Computed values

tetragonal Ir-Pt-Ni-Al compound IrPt2Ni3Al6 (space group P4mm), neutral missing Ni atom (V_{Ni}) (next to 8 Al), 48-atom cell, chemical potentials of the pure elements by DFT (PBEsol) => ΔE_f 1.1 eV
triclinic Ga2PAs (space group P1), neutral missing As atom (V_{As}) (site 1 of 4), 32-atom cell, chemical potentials of the pure elements by hybrid DFT (HSE06) (remark: doubtful: it includes the strain energy of another functional's geometry) => ΔE_f 3.9 eV
tetragonal Ba-Pt-Ga compound BaPtGa3 (space group I4mm), neutral antisite Ga on the Pt sublattice (Ga_{Pt}), 25-atom cell, chemical potentials of the pure elements by DFT-LDA (remark: doubtful: it includes the strain energy of another functional's geometry) => ΔE_f 0.7 eV
monoclinic Mo2Nb2S7Se (space group Pm), neutral missing S atom (V_{S}) (site 1 of 7), 24-atom cell, chemical potentials of the pure elements by HSE06+D3(BJ) (remark: doubtful: it includes the strain energy of another functional's geometry) => ΔE_f 3.6 eV